Simulation summary

We ran PBEsol on HSE06 geometries on a nitrogen-on-oxygen substitution paired with an yttrium-on-zirconium substitution ($\mathrm{N_{O}}$–$\mathrm{Y_{Zr}}$) in baddeleyite (zirconium dioxide) (charge +1, spin 1/2, on the O site with 3 Zr at a mean 2.09 Å, about C1 symmetry, nucleus: Y with 6 O at 2.17 to 2.32 Å and 1 N at 3.02 Å, part of the defect, 3.02 Å from the atom with the most spin) and found that its local spin population from Voronoi analysis is 0.000 electrons.

We ran transition-state theory on r²SCAN+rVV10 on the etch step (*Si)2GeCl2 + HCl(g) → (*Si)GeCl3 + *SiH (HCl breaking the Ge-Si back bond; once the site has reacted with 1 HCl) on Si0.5Ge0.5(100)-(2×1), with one Cl on each dimer atom (at the Ge that starts bonded to Cl at 2.17, Cl at 2.19, Si at 2.41 and Si at 2.43 Å, whose 2.43 Å bond breaks, 1.22 nm² cell) (remark: this method missed its lab check on barriers; includes the strain of a crowded layer; one random arrangement of the alloy) and found that its log10 reaction rate (s⁻¹ per free site, from gas, 1 Torr, 25 °C) is -23.1, its log10 reaction rate (s⁻¹ per free site, from gas, 1 Torr, 250 °C) is -12.0, its log10 reaction rate (s⁻¹ per free site, from gas, 1 Torr, 600 °C) is -6.0, its log₁₀[k(25 °C)/s⁻¹] for reaction from the adsorbed complex is -17.4 and its log₁₀[k(250 °C)/s⁻¹] for reaction from the adsorbed complex is -5.2.

We ran rev-vdW-DF2 on r²SCAN+rVV10 geometries on the reaction Si-H + H2S → Si-SH + H2 of one molecule with one Si-H bond in amorphous hydrogenated silicon with 10 at.% hydrogen content (simulated as H$_{12}$Si$_{108}$) (at a representative 1.49 Å bond whose attacked Si binds 2 H and 2 Si and whose leaving H binds 1 Si) (remark: not checked against measurements; a learned potential made the glass; some cells of the glass have a lower form) and found that its initial-state energy (molecule next to the bond) referenced to the free gas and the bare glass is 0.16 eV.

We ran transition-state theory on r²SCAN+rVV10 on the reaction H2O(g) → OH* + H* (dissociative adsorption) at facing atoms of two dimer rows (bare Si and bare Si) on (001)-oriented silicon with a clean 2×1 surface (simulation cell of area 2.36 nm²) (remark: this method missed its lab check on barriers; a state with two lone dangling bonds may have a lower, spin-polarized form) and found that its log10(k$_{f}$/s⁻¹) at 800 °C starting from the adsorbed pre-reaction complex is 9.7 and its log10(k$_{f}$/s⁻¹) at 1000 °C starting from the adsorbed pre-reaction complex is 10.2.

We ran HSE06 on an aluminum-on-silicon substitution paired with hydrogen in an interstitial position ($\mathrm{Al_{Si}}$–$\mathrm{H_{i}}$) in zircon-type ZrSiO$_{4}$ (charge -1, spin 1/2, about C1 symmetry, nucleus: O with 1 Si at 1.61 Å and 2 Zr at 2.21 to 2.22 Å, 2.22 Å from the atom with the most spin) (remark: this charge is never the stable one) and found that its ¹⁷O HFC principal value A$_{ii}$ (lowest in magnitude) is 3.24 MHz, its ¹⁷O A-tensor eigenvalue of intermediate magnitude is 7.45 MHz, its ¹⁷O HFC principal value A$_{ii}$ (greatest in magnitude) is 7.94 MHz and its core spin-polarisation contribution to A$_{iso}$(¹⁷O) is 0.34 MHz.

We ran optB88-vdW//rev-vdW-DF2 on the reaction CH3OH* → CH3* + OH* on Mo(321) precovered with 2.7 CH2CHCH2 per nm² (1.11 nm² cell) (remark: not checked against measurements) and found that its reaction energy for separately adsorbed reactants and products is -1.94 eV.

When In-on-Al substitutional defect near the amorphous Al$_{2}$O$_{3}$/amorphous In$_{3}$GaZn$_{2}$O$_{8}$ heterointerface (1.0 Å from interface 2 in a-Al$_{2}$O$_{3}$, coordinated by 5 O) is calculated with TASK (remark: one site in one model; shallow levels aren't counted), the q for E$_{VBM}$ ≤ E$_{F}$ ≤ E$_{CBM}$ in a-In$_{3}$GaZn$_{2}$O$_{8}$ is 0.00 e.

We ran PBEsol ΔSCF on HSE06 geometries on a Si atom (bonded to 4 O at 1.61 to 1.73 Å; 2.9 Å from the defect's centre; 0.3 Å into the amorphous SiO2 from the interface) at an O vacancy (charge +2; 1.3 Å into the amorphous SiO2 from the interface) in a stack of amorphous-SiO$_{2}$/β-Ga$_{2}$O$_{3}$($\bar{2}$01) stack (remark: atoms' shifts narrowly missed their lab check; one small model of the interface; includes a wider rearrangement of the stack; atoms move off their sites; the frozen core made Si's shifts 12% too large in test molecules) and found that its Si 2p chemical shift relative to the same atom in the absence of the defect is 0.68 eV, its Si 2p ΔBE, initial-state part (with defect minus without, same atom) is 0.81 eV and its Si 2p chemical shift due to final-state effects, relative to the same atom in the defect-free system is -0.13 eV.

We ran r²SCAN+rVV10 on the band of the O-H stretch of hydrogen-bonded OH bonded to Si and Ta (one mode per cell) at the reacting site before the step Ta-O-H* + HfCl4 → Ta-O-HfCl3* + HCl (earlier: TaCl5 binds at O-H and loses Cl as HCl, then H2O replaces the grafted group's Cl with OH, releasing HCl (four times)) on hydroxylated α-cristobalite SiO$_{2}$(101) (single silanols, 4.9 OH/nm²) (simulation cell of 1.6 nm²) (remark: such values missed their lab check in r2SCAN+rVV10) and found that its harmonic vibrational wavenumber ν̃ is 3660 1/cm and its harmonic freq. (deuterated, H → D) is 2666 1/cm.

When the band of the Al-N stretch of NH2 bonded to Al (one mode per cell) on NH$_{2}$/H-terminated AlN(10$\bar{1}$0) (one NH$_{2}$ on each surface Al, one H on each surface N) (simulation cell of 0.9 nm²) is calculated with PBEsol (remark: not checked against measurements; rough, from few k-points), the IR band intensity per simulation cell (sum over both field directions parallel to the surface) is 370 km/mol.

We ran DD-RSH-CAM on a ruthenium-on-magnesium substitution ($\mathrm{Ru_{Mg}}$) in cubic MgZn$_{3}$Se$_{4}$ (magnesium zinc selenide) in P$\bar{4}$3m (ordered alloy) and found that its E$_{ZPL}$ (hole capture, initial charge -1) is 2.48 eV, its relaxation energy for hole capture in charge state -1 is 0.21 eV, its mean energy of the phonons coupled to hole capture by a centre of charge -1 is 26 meV, its lower bound to the Huang-Rhys S factor for hole capture at a centre in charge state -1 is 7.9, its classical barrier for nonradiative hole capture in charge state -1 is 6.30 eV and its peak emission energy E$_{em}$ for hole capture at charge -1 (if radiative) is 2.27 eV.

We ran HSE06 ΔSCF on r²SCAN+rVV10 geometries on a C atom (bonded to H, C and 2 Co) of intact adsorbed dicobalt hexacarbonyl tert-butylacetylene on fluorinated monoclinic HfO$_{2}$($\bar{1}$11) surface (18.3 F/nm²) (surface coverage 0.76 nm⁻²) (remark: not checked against measurements; the surface is metastable, as it has a lower form; a bond of the surface opens; less sure, as electrons probably drifted into a level that the hole pulls down) and found that its core-level C 1s binding-energy shift (relative to C bonded to H, C and 2 Co in gaseous CCTBA) is 0.12 eV.

When HCOOH(ads) → COOH(ads) + H(ads) on Ru(0001) with 1.3 nm⁻² of preadsorbed hexafluoroacetylacetonate (1.59 nm² cell, hfac: hexafluoroacetylacetonate) is calculated with rev-vdW-DF2 (remark: this method missed its lab check on clean surfaces' barriers; any barrier to entering the layer is left out), the apparent activation barrier, referenced to the gas-phase reactant is -0.73 eV.

When randomly placed Ag atoms on Rh sites in Rh in Fm-3m (2.9 per 100 lattice sites) is calculated with PBEsol, the density of states at the Fermi level is 1.2 states/(eV atom).

We ran r²SCAN on a ruthenium-on-indium substitution ($\mathrm{Ru_{In}}$) in c-indium(III) oxide (indium site having 6 oxygen neighbours, mean distance 2.18 Å, excess of spin-up over spin-down worth 2 μB at charge +1 and 1 μB at charge 0) (remark: one charge would lose its carrier to a band; such values missed their lab check) and found that its reorganisation energy λ for q = +1, starting at the q = 0 equilibrium geometry is 0.60 eV, its Huang–Rhys factor S for relaxation in charge state +1 from the geometry of charge state 0 is 11, its effective vibrational quantum ħΩ at charge +1 along the generalized coordinate Q between charge states +1 and 0 is 46 meV and its effective vibrational quantum ħΩ at charge 0 along the generalized coordinate Q between charge states +1 and 0 is 43 meV.

When the reaction C2H5* + H* → C2H6(g) (recombinative desorption) at a threefold atom at the trench's edge and the dimer atom that it bears (Ga-C2H5 and As-H) on otherwise bare β2(2×4)-reconstructed GaAs(001) surface (surface supercell of 2.55 nm²) is calculated with r²SCAN+rVV10 (remark: not checked against measurements; the surface rearranged as it relaxed), the ΔE to the non-interacting products (reaction energy) is 0.08 eV, the ΔE$_{rxn}$ (adsorbed products, before desorption) is -0.23 eV and the product desorption energy is 0.31 eV.

When the surface reaction CH$_{3}$OH_ads → CH$_{2}$OH_ads + H_ads on Ir(111) with 9.7 × 10¹⁴ cm⁻² of preadsorbed O (A = 1.03 nm²) is calculated with rev-vdW-DF2 (remark: this method missed its lab check on clean surfaces' barriers; the layer rearranges into a higher form than its reference, and a lower one may exist; the barrier may be too high, as the path starts above the reactants' lowest state; the search may have missed a lower arrangement of the layer), the forward activation barrier from the adsorbed reactant is 1.29 eV and the activation energy of the reverse reaction from the separately adsorbed products is 0.65 eV.

When Na on Mg's site in MgO in Fm-3m (charge 0, spin 1/2, about Cs symmetry, nucleus: O with 6 Mg at 2.08 to 2.12 Å, 2.92 Å from the atom with the most spin) is calculated with r²SCAN on HSE06 geometries (remark: HSE06, which gave the structure, may spread the hole too far; its structure isn't quite that of the measured centre; in a test radical the isotropic part was over 25% off the all-electron value), the ¹⁷O isotropic hyperfine coupling constant is -2.26 MHz and the anisotropic ¹⁷O hyperfine coupling constant b (A∥ = a + 2b) is -4.20 MHz.

When C on O's site next to Mg on Ga's site in beta-Ga2O3 in C2/m (charge 0, spin 1/2, on the O site with 3 Ga at a mean 1.91 Å and the Ga site with 6 O at a mean 2.00 Å, about C1 symmetry, nucleus: Ga with 6 O at 1.89 to 2.09 Å, 4.47 Å from the atom with the most spin) is calculated with HSE06 (remark: the isotropic part lacks core polarization), the smallest-magnitude principal value of the ⁶⁹Ga hyperfine tensor is 16.9 MHz, the gallium-69 hyperfine parameter along the principal axis of second-strongest coupling is 17.0 MHz and the ⁶⁹Ga principal hyperfine coupling constant (largest in magnitude) is 20.5 MHz.

We ran optB86b-vdW on r²SCAN geometries on cadmium diffusion via vacancies in orthorhombic titanium disilicide (TiSi$_{2}$) in Fddd (substituting for Si, as a complex with a vacant Si site, axes ordered a < b < c) (remark: the same calculation in r2SCAN missed its lab check) and found that its E$_{a}$ for diffusion at constant c$_{v}$ is 0.40 eV.

We ran TASK on r²SCAN geometries on GaN (P63mc) with P on 2.78% of the N sites (1.2×10²¹ cm⁻³) (periodic array of neutral dopants, at the undoped r2SCAN lattice, no spin-orbit coupling) (remark: not checked against measurements) and found that its number of free carriers each dopant contributes to the host bands is 0.00.

When one H atom on free-standing monolayer h-BN with a four-atom hole (one N and its three neighbours) is calculated with r²SCAN+rVV10 (remark: barely checked against measurements), the adsorption energy E$_{ads}$ at the most favourable site (referenced to the free atom, positive means bound) is 4.72 eV, the ΔE relative to ½ H$_{2}$, deepest site is -2.39 eV and the energy relative to an adatom on the pristine sheet, at its deepest site is -4.65 eV.

We ran HSE06 on a Si vacancy near the interface of SiO$_{2}$ on the (1$\bar{1}$00) face of 4H-SiC (1.1 Å deep in the 4H-SiC at interface 2, bonded to 3 C atoms and 1 O atoms) (remark: one site in one model; the defect moves or rebonds away from this site; includes a wider rearrangement of the stack; its rebonding leaves an atom further out short of a bond; a broken-symmetry spin state; this method missed its lab check) and found that its ε(0/-2) − E$_{VBM}$, 4H-SiC is 2.40 eV, its (0/-2) level below E$_{C}$ of 4H-SiC is 0.73 eV, its E(0/-2) − E$_{V}$, with E$_{V}$ of amorphous SiO$_{2}$ is 4.90 eV and its (0/-2) charge transition level below the CBM of amorphous SiO$_{2}$ is 2.57 eV.

We ran r²SCAN+rVV10 on an O atom (in C5HF6O2; bonded to C, and to 3 Ta of the surface; one of 2 alike) of reacted hexafluoroacetylacetone (enol) (split into C5HF6O2 (on Ta) and H (on Ta)) on bare θ-TaN(0001), ending in Ta (surface coverage 1.12 nm⁻²) (remark: the surface is metastable, as it has a lower form; other products may be lower) and found that its oxygen–carbon bond length is 1.46 Å, its shortest adsorbate–surface O–Ta distance is 2.11 Å, its max. O-Ta bond length (adsorbate-substrate) is 2.25 Å and its perpendicular height above the outermost heavy atom of the adsorbate-free substrate is 1.4 Å.